[rev-vdW-DF2] bare Ta(110), ordered monolayer of the thiol C18H38S (R-SH → RS* + ½ H2, R = octadecyl), 5.21 molecules per nm², 2 per cell (remark: not checked against measurements): monolayer formation energy per molecule from the uncoated substrate and the vapor (negative values favorable) = -4.04 eV, area-normalized reaction energy with respect to the uncoated substrate and the vapor (negative values favorable) = -21.1 eV/nm², work function of the bare surface = 5.02 eV
[rev-vdW-DF2] pristine Mo(110), ordered monolayer of the alcohol C8H18O (R-OH → RO* + ½ H2, R = octyl), molecular coverage 3.58 nm⁻², 1 per periodic cell (remark: not checked against measurements): monolayer formation energy per molecule from the uncoated substrate and the vapor (negative values favorable) = -2.32 eV, area-normalized reaction energy with respect to the uncoated substrate and the vapor (negative values favorable) = -8.3 eV/nm², work function of the bare surface = 4.86 eV
[r2SCAN+rVV10 on rev-vdW-DF2 geometries] bare tetragonal SrTiO3(001), SrO-ended, ordered monolayer of the phosphonic acid C4H11O3P (R-PO(OH)2 → RPO3H* + H*, R = butyl, H* on a surface anion), molecular coverage 2.2 nm⁻², 2 per periodic cell (remark: not checked against measurements; protons moved, so the layer isn't quite the equation's product; includes a rearrangement of the surface): monolayer formation energy per molecule from the uncoated substrate and the vapor (negative values favorable) = -3.96 eV
[BEEF-vdW on rev-vdW-DF2 geometries] pristine Ni(111), ordered monolayer of the carboxylic acid C7H5F9O2 (R-COOH → RCOO* + ½ H2, R = 1H,1H,2H,2H-perfluorohexyl), molecular coverage 3.21 nm⁻², 1 per periodic cell (remark: not checked against measurements): monolayer formation energy per molecule from the uncoated substrate and the vapor (negative values favorable) = -1.12 eV, work function of the bare surface = 5.27 eV
[r2SCAN+rVV10 on rev-vdW-DF2 geometries] Si(110), with one H on each top Si atom, ordered monolayer of the alkyne C10H18 (Si-H* + R-C≡CH → Si-CH=CHR*, R = octyl), 3.19 molecules per nm², 2 per cell (remark: not checked against measurements): monolayer formation energy per molecule from the uncoated substrate and the vapor (negative values favorable) = -2.70 eV
[optB88-vdW on rev-vdW-DF2 geometries] pristine Co(0001), ordered monolayer of the carboxylic acid C19H38O2 (R-COOH → RCOO* + ½ H2, R = octadecyl), molecular coverage 4.76 nm⁻², 1 per periodic cell (remark: not checked against measurements): monolayer formation energy per molecule from the uncoated substrate and the vapor (negative values favorable) = -3.22 eV
[r2SCAN+rVV10 on rev-vdW-DF2 geometries] pristine Ag(111), ordered monolayer of the amine C10H6F17N (R-NH2 → RNH2*, R = 1H,1H,2H,2H-perfluorodecyl), molecular coverage 2.78 nm⁻², 1 per periodic cell (remark: not checked against measurements): monolayer formation energy per molecule from the uncoated substrate and the vapor (negative values favorable) = -1.56 eV, work function of the bare surface = 4.53 eV
[r2SCAN+rVV10 on rev-vdW-DF2 geometries] HfO2(001) (monoclinic), hydroxylated, 7.6 bridging OH·nm⁻², ordered monolayer of the aminosilane C16H37NSi (O-H* + R-SiMe2(NMe2) → O-SiMe2R* + HNMe2, R = dodecyl), molecular coverage 2.53 nm⁻², 2 per periodic cell (remark: not checked against measurements): monolayer formation energy per molecule from the uncoated substrate and the vapor (negative values favorable) = -1.65 eV
[optB88-vdW on rev-vdW-DF2 geometries] pristine Rh(111), ordered monolayer of the thiol C11H24S (R-SH → RS* + ½ H2, R = undecyl), molecular coverage 4.02 nm⁻², 1 per periodic cell (remark: not checked against measurements): monolayer formation energy per molecule from the uncoated substrate and the vapor (negative values favorable) = -3.20 eV
[optB88-vdW on rev-vdW-DF2 geometries] pristine Au(111), ordered monolayer of the carboxylic acid C12H22O2 (R-COOH → RCOO* + ½ H2, R = undec-10-enyl), molecular coverage 4.58 nm⁻², 1 per periodic cell (remark: not checked against measurements; without the herringbone reconstruction): monolayer formation energy per molecule from the uncoated substrate and the vapor (negative values favorable) = -0.99 eV
[r2SCAN+rVV10 on rev-vdW-DF2 geometries] bare rutile SnO2(110), ordered monolayer of the thiol C6HF5S (R-SH → RS* + H*, R = pentafluorophenyl, H* on a surface anion), 1.86 molecules per nm², 2 per cell (remark: not checked against measurements; sensitive to the slab's thickness): monolayer formation energy per molecule from the uncoated substrate and the vapor (negative values favorable) = -2.72 eV
[BEEF-vdW on rev-vdW-DF2 geometries] pristine TiC(100), ordered monolayer of the phosphonic acid C6H7O3P (R-PO(OH)2 → RPO3H* + ½ H2, R = phenyl), molecular coverage 3.06 nm⁻², 2 per periodic cell (remark: not checked against measurements): monolayer formation energy per molecule from the uncoated substrate and the vapor (negative values favorable) = -1.58 eV, work function of the bare surface = 4.65 eV
[optB88-vdW on rev-vdW-DF2 geometries] fully OH-capped 4H-SiC(0001) surface, one OH per topmost Si, ordered monolayer of the aminosilane C10H12F5NSi (O-H* + R-SiMe2(NMe2) → O-SiMe2R* + HNMe2, R = pentafluorophenyl), molecular coverage 2.44 nm⁻², 1 per periodic cell (remark: not checked against measurements; on the hexagonally stacked one of this polytype's two terraces): monolayer formation energy per molecule from the uncoated substrate and the vapor (negative values favorable) = -0.02 eV
[optB88-vdW on rev-vdW-DF2 geometries] bare hexagonal La2O3(0001), ordered monolayer of the sulfonic acid C18H38O3S (R-SO3H → RSO3* + H*, R = octadecyl, H* on a surface anion), 3.74 molecules per nm², 2 per cell (remark: not checked against measurements; includes a rearrangement of the surface): monolayer formation energy per molecule from the uncoated substrate and the vapor (negative values favorable) = -4.76 eV
[BEEF-vdW on rev-vdW-DF2 geometries] pristine Pt(111), ordered monolayer of the carboxylic acid C13H26O2 (R-COOH → RCOO* + ½ H2, R = dodecyl), molecular coverage 3.75 nm⁻², 1 per periodic cell (remark: not checked against measurements): monolayer formation energy per molecule from the uncoated substrate and the vapor (negative values favorable) = -0.68 eV, work function of the bare surface = 5.92 eV
[r2SCAN+rVV10 on rev-vdW-DF2 geometries] bare NiAl(110), ordered monolayer of the thiol C12H26S (R-SH → RS* + ½ H2, R = dodecyl), 4.33 molecules per nm², 1 per cell (remark: not checked against measurements): monolayer formation energy per molecule from the uncoated substrate and the vapor (negative values favorable) = -2.14 eV, work function of the bare surface = 4.90 eV